Computed values

Compound & Space group & System & Theory & Result & expt. \\
\hline
monoclinic Ag$_2$InGaGeO$_6$ & C2 & - & hybrid DFT (HSE06) & calculated smallest direct gap 2.282 eV; optical transition energy (median) 9.246 eV & - \\
orthorhombic BaCaTi$_2$O$_6$ & Pmm2 & +2.4% biaxial strain in the (100) plane & hybrid DFT (HSE06) & calculated smallest direct gap 4.392 eV & - \\
rhombohedral Pb$_3$MgSe$_4$ & R$\bar{3}$m & -0.75% uniaxial strain along [1-100] & hybrid DFT (HSE06) & calculated smallest direct gap 0.943 eV & - \\
orthorhombic In$_4$Al$_3$Sb$_4$As$_3$ & Imm2 & on the lattice of Ga4Al3Sb4As3 & hybrid DFT (HSE06) & calculated smallest direct gap 1.278 eV & - \\
triclinic C$_{14}$H$_{12}$O$_8$S$_4$ & P$\bar{1}$ & -0.5% uniaxial strain along [001] & HSE06+D3(BJ) & calculated smallest direct gap 1.616 eV; directional harmonic mean hole mass ⟨1/m$_h$*⟩⁻¹ 2.161 m_e & - \\
orthorhombic C$_4$H$_{10}$N$_2$O$_4$ & Pccn & -1% biaxial strain in the (010) plane & HISS & calculated smallest direct gap 7.957 eV & - \\
rhombohedral Sn$_3$S$_5$Se & R3 & - & sX-LDA & calculated smallest direct gap 1.833 eV & - \\
monoclinic Pb$_2$H$_7$NS & Cc & - & GW (G₀W₀@HSE06) & calculated smallest direct gap 3.112 eV & - \\
trigonal AgLi$_2$IrH$_6$ & P$\bar{3}$m1 & +1% biaxial strain in the (0001) plane & vdW-DF2 & calculated smallest direct gap 2.994 eV & - \\
monoclinic YWN$_3$ & C2/c & at 5 GPa & DD-r2SCANH & calculated smallest direct gap 3.887 eV & - \\
trigonal UBi$_2$O$_6$ & P$\bar{3}$m1 & +0.5% biaxial strain in the (0001) plane & PBEsol+SOC & calculated smallest direct gap 1.579 eV & - \\
rhombohedral Cd$_6$HgTe$_7$ & R3m & - & hybrid DFT (HSE06) & calculated smallest direct gap 1.054 eV & - \\
monoclinic Zn$_2$In$_2$As$_2$SeS & Pm & - & hybrid DFT (HSE06) & calculated smallest direct gap 0.973 eV; optical transition energy (median) 5.180 eV & - \\
chalcopyrite AgInSe$_2$ & I$\bar{4}$2d & +2.4% uniaxial strain along [001], other dimensions held & B1WC & calculated smallest direct gap 0.845 eV; optical transition energy (median) 4.811 eV & unstrained AgInSe2 (I-42d): band gap 1.18 eV \\
orthorhombic SnBrI & Pnma & +1.5% biaxial strain in the (001) plane & TM & calculated smallest direct gap 2.435 eV & - \\
orthorhombic CsLuCdTe$_3$ & Cmcm & - & HSE06@PBE & calculated smallest direct gap 2.279 eV & - \\
rhombohedral Cs$_4$RbCuSb$_2$ & R$\bar{3}$m & -1% uniaxial strain along [1-100] & GLLB-SC & calculated smallest direct gap 2.555 eV & - \\
gamma-Mg$_2$SiO$_4$ & - & - & TPSS & calculated smallest direct gap 5.019 eV & Mg2SiO4 (forsterite, Pnma): band gap 7.8 eV \\
Sb$_2$S$_3$ & - & 2D sheet, +1.6% uniaxial strain along a shortest lattice vector, other dimensions held & DFT (r2SCAN) & calculated smallest direct gap 1.643 eV & - \\
LuHfNO2 & Imma & - & DFT (r2SCAN) & calculated smallest direct gap 1.187 eV & - \\
hexagonal LiTlO & P6$_3$mc & - & HSE06+D3 & calculated smallest direct gap 2.067 eV; energy relative to the Pmmn phase 110.1 meV per atom & - \\
tetragonal LiGa$_3$As$_2$Se$_2$ & P$\bar{4}$m2 & - & hybrid DFT (HSE06) & calculated smallest direct gap 1.619 eV; directional harmonic mean hole mass ⟨1/m$_h$*⟩⁻¹ 0.295 m_e & - \\
tetragonal RbCaCl$_3$ & P4/mbm & on the lattice of RbSrCl3 & hybrid DFT (HSE06) & calculated smallest direct gap 6.304 eV; directional harmonic mean hole mass ⟨1/m$_h$*⟩⁻¹ 2.068 m_e & - \\
monoclinic ZnN$_6$ & C2 & at 2 GPa & DFT (r2SCAN) & calculated smallest direct gap 3.635 eV & - \\
rhombohedral SnBiSe$_3$ & R$\bar{3}$ & -1.6% biaxial strain in the (0001) plane & r2SCAN+rVV10 & calculated smallest direct gap 0.504 eV & - \\
tetragonal Sr$_4$Li$_3$AgTe$_4$F$_4$ & I$\bar{4}$2m & -2% uniaxial strain along [110] & CAM-B3LYP & calculated smallest direct gap 6.075 eV & - \\
trigonal SnSb$_4$Te$_7$ & P$\bar{3}$m1 & - & hybrid DFT (HSE06) & calculated smallest direct gap 0.431 eV & - \\
orthorhombic In$_4$AlP$_4$Sb & Imm2 & at 4 GPa & MGGAC & calculated smallest direct gap 1.503 eV & - \\
rhombohedral Hg$_3$Zn$_4$Te$_7$ & R3m & R3m order with 43% unlike pairs & GW (G₀W₀@r2SCAN) & calculated smallest direct gap 0.965 eV & - \\
rhombohedral ZnInSbTe & R3m & on the lattice of ZnInAsTe & hybrid DFT (HSE06) & calculated smallest direct gap 1.351 eV & - \\
pre-perovskite PbTiO$_3$ & - & at 15 GPa & hybrid DFT (HSE06) & calculated smallest direct gap 2.780 eV & - \\
trigonal MgHg$_4$S$_5$ & P3m1 & - & ωB97X & calculated smallest direct gap 5.160 eV & - \\